First-principles data

Task: estimate the HSE result for Cs2K3NaI6 (Cm) (remark: doubtful: it includes the strain energy of another functional's geometry).
Answer: ΔH_mix relative to CsK2I3 (P-3m1) and CsNa2I3 (P-3m1) 5.431 meV per atom